First-principles data

Calculations on the reaction in which BF inserts into the bond between H3Si and OH with r2SCAN (PySCF) yield an E(TS) − E(separated reactants) for insertion of 12.30 kJ mol⁻¹.

With CCSD(T) at the basis limit, we obtain for the insertion of Al(SH) into H3Si-GeH3 an E(TS) − E(separated reactants) for insertion of 91.33 kJ mol⁻¹, an E(products) − E(reactants) of -104.37 kJ mol⁻¹ and an attacker singlet/triplet gap of 232.27 kJ mol⁻¹.

Calculations on the reaction in which BF inserts into the bond between H3CH2Si and OH with CCSD(T) at the basis limit yield an E(TS) − E(separated reactants) for insertion of 33.13 kJ mol⁻¹ and an E(products) − E(reactants) of -218.28 kJ mol⁻¹.

Calculations on the reaction in which AlBr inserts into the bond between H3Si and SiH3 with CCSD(T) at the basis limit yield an E(TS) − E(separated reactants) for insertion of 129.09 kJ mol⁻¹, an E(products) − E(reactants) of -67.97 kJ mol⁻¹ and an attacker singlet/triplet gap of 277.34 kJ mol⁻¹.

With CCSD(T) (Psi4, basis: cc-pV(T+d)Z), we obtain for the insertion of Al(CH3) into H3Si-SiH2F an E(TS) − E(separated reactants) for insertion of 64.32 kJ mol⁻¹.

With CCSD(T) (PySCF, jul-cc-pV(D+d)Z), we obtain for the reaction in which SiCl2 inserts into the bond between H3Si and SnH3 an E(TS) − E(separated reactants) for insertion of 80.73 kJ mol⁻¹.

With CCSD(T) at the basis limit, we obtain for the reaction in which Al(SiH3) inserts into the bond between H3Si and GeH3 an E(TS) − E(separated reactants) for insertion of 25.57 kJ mol⁻¹, an E(products) − E(reactants) of -136.36 kJ mol⁻¹ and an attacker singlet/triplet gap of 142.10 kJ mol⁻¹.

Calculations on the insertion of AlF into H3Si-OH with CCSD(T) (PySCF, basis: cc-pV(T+d)Z) yield an E(TS) − E(separated reactants) for insertion of 53.64 kJ mol⁻¹.